DFT results

According to r2SCAN on HSE06 geometries, the W–vacancy complex (W_Hf–V_O) in HZO (Pc, #7) (polar orthorhombic phase, Hf and Zr in alternate (001) planes, charge +3, spin 1/2, on the O site with 2 Hf and 2 Zr at a mean 2.19 Å, about C1 symmetry, nucleus: O with 1 W at 1.98 Å and 2 Zr at 2.08 to 2.21 Å, 1.98 Å from the atom with the most spin) (remark: in a test radical the isotropic part was over 25% off the all-electron value) has a ¹⁷O A_iso of -8.17 MHz and an A_dip(¹⁷O) (A∥ = A_iso + 2A_dip) of -7.83 MHz.
At the PBEsol on HSE06 geometries level, the Ge–Ge complex (Ge_La–Ge_La) in A-lanthanum(III) oxide (charge -1, spin 1/2, about C1 symmetry, nucleus: O with 1 Ge at 1.78 Å and 2 La at 2.42 to 2.59 Å, 1.78 Å from the atom with the most spin) (remark: this charge is never the stable one) shows a ¹⁷O A_iso of -39.4 MHz, an A_dip(¹⁷O) (A∥ = A_iso + 2A_dip) of -17.3 MHz, an electric quadrupole interaction constant eQV_zz/h of O-17 of -4.93 MHz and a local spin population from Voronoi analysis of 0.108 electrons.
According to PBEsol on HSE06 geometries, the Si–W complex (Si_Hf–W_Hf) in monoclinic hafnium dioxide (charge -2, spin 1, about C1 symmetry, nucleus: O with 3 Hf at 2.04 to 2.15 Å, 2.76 Å from the atom with the most spin) (remark: may be spin-contaminated) has a ¹⁷O A_iso of -19.6 MHz, an A_dip(¹⁷O) (A∥ = A_iso + 2A_dip) of -2.51 MHz, an electric quadrupole interaction constant eQV_zz/h of O-17 of 1.55 MHz and a local spin population from Voronoi analysis of 0.059 electrons.
According to DD-PBE0 on HSE06 geometries, Y-site Sb in C-type yttrium(III) oxide (charge -3, spin 1/2, on the Y site with 6 O at a mean 2.28 Å, about C2 symmetry, nucleus: O with 1 Sb at 2.15 Å and 3 Y at 2.15 to 2.18 Å, 2.15 Å from the atom with the most spin, mean of 2 alike) (remark: this charge is never the stable one) has a ¹⁷O A_iso of -24.5 MHz, an A_dip(¹⁷O) (A∥ = A_iso + 2A_dip) of -13.1 MHz, an electric quadrupole interaction constant eQV_zz/h of O-17 of -2.21 MHz and a local spin population from Voronoi analysis of 0.091 electrons.
According to r2SCAN on HSE06 geometries, Ca on Al's site next to Mg on Al's site in alpha-Al2O3 (R-3c) (charge -1, spin 1/2, about C1 symmetry, nucleus: O with 3 Al at 1.85 to 1.97 Å and 1 Mg at 2.21 Å, 2.16 Å from the atom with the most spin) (remark: in a test radical the isotropic part was over 25% off the all-electron value) has a ¹⁷O A_iso of -80.0 MHz and an A_dip(¹⁷O) (A∥ = A_iso + 2A_dip) of -67.7 MHz.
At the r2SCAN on HSE06 geometries level, Ti-site Ir in rutile titania (charge 0, spin 1/2, about C2h symmetry, nucleus: O with 2 Ti at 1.95 to 1.97 Å and 1 Ir at 1.98 Å, 1.98 Å from the atom with the most spin, mean of 2 alike) (remark: in a test radical the isotropic part was over 25% off the all-electron value) shows a ¹⁷O A_iso of -9.16 MHz and an A_dip(¹⁷O) (A∥ = A_iso + 2A_dip) of -11.4 MHz.
At the DD-PBE0 on HSE06 geometries level, the N–vacancy complex (N_O–V_O) in magnesia (Fm-3m, #225) (charge +2, spin 1/2, about C2 symmetry, nucleus: O with 6 Mg at 2.06 to 2.18 Å, 2.89 Å from the atom with the most spin, mean of 2 alike) shows a ¹⁷O A_iso of -5.90 MHz, an A_dip(¹⁷O) (A∥ = A_iso + 2A_dip) of -4.16 MHz, an electric quadrupole interaction constant eQV_zz/h of O-17 of -0.71 MHz and a local spin population from Voronoi analysis of 0.021 electrons.
According to r2SCAN on HSE06 geometries, Pd on Zr's site in monoclinic ZrO2 (P21/c) (charge +2, spin 1, about C1 symmetry, nucleus: O with 1 Pd at 1.99 Å and 2 Zr at 2.33 to 2.45 Å, with the most spin) (remark: a lower, rearranged state exists; in a test radical the isotropic part was over 25% off the all-electron value) has a ¹⁷O A_iso of -49.6 MHz and an A_dip(¹⁷O) (A∥ = A_iso + 2A_dip) of -52.9 MHz.
According to r2SCAN on HSE06 geometries, the Cl–Zn complex (Cl_O–Zn_Ga) in β-gallia (charge +1, spin 1/2, on the Ga site with 4 O at a mean 1.84 Å and the O site with 3 Ga at a mean 1.91 Å, about C1 symmetry, nucleus: O with 2 Ga at 1.90 to 2.01 Å and 1 Zn at 1.93 Å, with the most spin) (remark: in a test radical the isotropic part was over 25% off the all-electron value) has a ¹⁷O A_iso of -95.3 MHz and an A_dip(¹⁷O) (A∥ = A_iso + 2A_dip) of -89.3 MHz.
According to HSE06, the Mg–Li complex (Mg_Si–Li_i) in α-quartz silicon dioxide (charge 0, spin 1/2, about C1 symmetry, nucleus: O with 2 Si at 1.60 to 1.63 Å, 2.53 Å from the atom with the most spin) has a ¹⁷O A_iso of -9.42 MHz, an A_dip(¹⁷O) (A∥ = A_iso + 2A_dip) of -9.68 MHz, an electric quadrupole interaction constant eQV_zz/h of O-17 of -4.92 MHz, a η_Q of 0.17, a local spin population from Voronoi analysis of 0.050 electrons and a PAW-sphere s spin population of the atom of 0.002 electrons.
According to HSE06, Cu on Zn's site next to N on O's site in wurtzite ZnO (P63mc) (charge +3, spin 1/2, about Cs symmetry, nucleus: O with 4 Zn at 1.89 to 1.99 Å, 4.05 Å from the atom with the most spin) (remark: may be spin-contaminated) has a ¹⁷O A_iso of -1.83 MHz, an A_dip(¹⁷O) (A∥ = A_iso + 2A_dip) of -0.87 MHz, an electric quadrupole interaction constant eQV_zz/h of O-17 of -1.12 MHz, a η_Q of 0.02, a local spin population from Voronoi analysis of 0.004 electrons and a p contribution to the site's PAW-sphere spin magnetisation of 0.003 electrons.
At the DD-PBE0 on HSE06 geometries level, the P–Ti complex (P_Si–Ti_Hf) in hafnon (hafnium orthosilicate) (charge -2, spin 1/2, about C1 symmetry, nucleus: O with 1 Si at 1.62 Å, 1 Ti at 2.05 Å and 1 Hf at 2.21 Å, 2.05 Å from the atom with the most spin) shows a ¹⁷O A_iso of 5.90 MHz, an A_dip(¹⁷O) (A∥ = A_iso + 2A_dip) of -1.28 MHz and a local spin population from Voronoi analysis of 0.015 electrons.
At the DD-PBE0 on HSE06 geometries level, Ni on Sn's site in rutile SnO2 (P42/mnm) (charge -1, spin 3/2, about D2h symmetry, nucleus: O with 1 Ni at 2.03 Å and 2 Sn at 2.03 to 2.04 Å, 2.03 Å from the atom with the most spin, mean of 4 alike) (remark: the ground state is unsure) shows a ¹⁷O A_iso of -20.4 MHz, an A_dip(¹⁷O) (A∥ = A_iso + 2A_dip) of -5.76 MHz, an electric quadrupole interaction constant eQV_zz/h of O-17 of 6.57 MHz and a local spin population from Voronoi analysis of 0.114 electrons.
According to HSE06, Ge-site Os in rutile germanium oxide (P4_2/mnm, #136) (charge +1, spin 3/2, about D2h symmetry, nucleus: O with 3 Ge at 1.88 to 1.91 Å, 3.45 Å from the atom with the most spin, mean of 4 alike) (remark: the ground state is unsure) has a ¹⁷O A_iso of -2.75 MHz, an A_dip(¹⁷O) (A∥ = A_iso + 2A_dip) of -0.52 MHz, an electric quadrupole interaction constant eQV_zz/h of O-17 of 8.17 MHz, a η_Q of 0.12, a local spin population from Voronoi analysis of 0.010 electrons and a PAW-sphere s spin population of the atom of 0.001 electrons.
At the r2SCAN on HSE06 geometries level, interstitial H next to interstitial H in ZrSiO4 (I41/amd) (charge -1, spin 1/2, about C1 symmetry, nucleus: O with 1 Si at 1.61 Å and 2 Zr at 2.22 to 2.23 Å, 2.23 Å from the atom with the most spin) (remark: this charge is never the stable one; in a test radical the isotropic part was over 25% off the all-electron value) shows a ¹⁷O A_iso of 0.66 MHz and an A_dip(¹⁷O) (A∥ = A_iso + 2A_dip) of -0.71 MHz.
According to PBEsol on HSE06 geometries, Ti-site Cd in antiferrodistortive strontium titanium oxide (charge -1, spin 1/2, about C1 symmetry, nucleus: O with 2 Ti at 2.02 to 2.09 Å, 1 O at 2.24 Å and 2 Sr at 2.64 to 2.80 Å, with the most spin) (remark: this charge is never the stable one; some of the distortion may be the host's own) has a ¹⁷O A_iso of -33.8 MHz, an A_dip(¹⁷O) (A∥ = A_iso + 2A_dip) of -61.4 MHz, an electric quadrupole interaction constant eQV_zz/h of O-17 of -5.72 MHz and a local spin population from Voronoi analysis of 0.405 electrons.
According to DD-PBE0 on HSE06 geometries, the C–P complex (C_N–P_Si) in disilicon dinitride oxide (Cmc2_1, #36) (charge +1, spin 1/2, about C1 symmetry, nucleus: O with 1 P at 1.56 Å and 1 Si at 1.69 Å, 2.63 Å from the atom with the most spin) has a ¹⁷O A_iso of -25.8 MHz, an A_dip(¹⁷O) (A∥ = A_iso + 2A_dip) of -5.06 MHz, an electric quadrupole interaction constant eQV_zz/h of O-17 of -7.46 MHz and a local spin population from Voronoi analysis of 0.030 electrons.
According to DD-PBE0 on HSE06 geometries, the Hf–vacancy complex (Hf_In–V_In) in bixbyite indium sesquioxide (Ia-3, #206) (charge -1, spin 1/2, on the In site with 6 O at a mean 2.18 Å and the In site with 6 O at a mean 2.19 Å, about C1 symmetry, nucleus: O with 3 In at 2.16 to 2.30 Å, with the most spin) (remark: this charge is never the stable one) has a ¹⁷O A_iso of -42.9 MHz, an A_dip(¹⁷O) (A∥ = A_iso + 2A_dip) of -128 MHz, an electric quadrupole interaction constant eQV_zz/h of O-17 of -14.1 MHz and a local spin population from Voronoi analysis of 0.883 electrons.